Formula & Symmetry & Method & Result & observed \\
\hline
triclinic Na$_{2}$S$_{2}$O$_{8}$ (sodium peroxydisulfate) & #2 & r2SCAN meta-GGA & average Na Bader charge 0.91 e; average S Bader charge 4.00 e; average O Bader charge -1.23 e & - \\
monoclinic NaCeScCl$_{6}$ & #15 & r2SCAN+U & magnetic moment 0.22 μB per atom & - \\
monoclinic Y$_{3}$Sc$_{7}$Ni$_{4}$ & #12 & r2SCAN meta-GGA & average Y Bader charge 1.36 e; average Sc Bader charge 0.86 e; average Ni Bader charge -2.53 e & - \\
qatranaite (CaZn$_{2}$(OH)$_{6}$·2H$_{2}$O) & - & r2SCAN meta-GGA & volume 9.2 A^3/atom & - \\
tetragonal Hf$_{2}$FeIr$_{9}$ & #123 & r2SCAN meta-GGA & local magnetic moment on Fe 3.25 μ_B & - \\
tetragonal TlCrBrCl$_{2}$ & #123 & r2SCAN+U+rVV10 & local magnetic moment on Cr 3.53 μ_B & - \\
C32H26CuN8O10 & P-1 & r2SCAN+rVV10 shifted to the HSE06 gap & refractive index at 27° from [001] at a wavelength of 589 nm 1.56; n(589 nm) at 40° from the b axis 1.81; n(589 nm) at 50° from the b axis 1.92 & - \\
trigonal Sc$_{3}$CNS & #164 & r2SCAN meta-GGA & σ$_{abs}$/V for a small spherical nanoparticle in water at λ = 400–700 nm 13 μm²/μm³; σ$_{abs}$/V for a small spherical nanoparticle in water at λ = 700–1350 nm 7.3 μm²/μm³ & - \\
trigonal SrNbSbO$_{6}$ & #163 & r2SCAN meta-GGA & shear elastic modulus 44.1 GPa; elastic modulus 115 GPa; lateral contraction ratio ν 0.31; ρ 5.06 g/cc; bulk modulus of elasticity 86.1 GPa; universal elastic anisotropy (A$_{U}$) 1.3 & - \\
triclinic Sr$_{2}$CrNpO$_{6}$ & #2 & r2SCAN+U & heat of formation -3.09 eV atom⁻¹ & - \\
tetragonal BaPdCuGa$_{2}$ & #129 & r2SCAN meta-GGA & absolute value of eQV_zz/h at the palladium nucleus 76.9 MHz; highest-frequency Pd NQR line 23.1 MHz; copper electric field gradient (V$_{zz}$) -0.43 ×10²¹ V/m²; asymmetry parameter of the electric field gradient at Cu 0.00; absolute value of eQV_zz/h at the copper nucleus 2.28 MHz; highest-frequency Cu NQR line 1.14 MHz & - \\
monoclinic TiO$_{2}$ (titanium dioxide) & #12 & r2SCAN meta-GGA & theoretical electronic band gap 2.63 eV & TiO2 (phase not stated): band gap = 3.0 eV (bulk) \\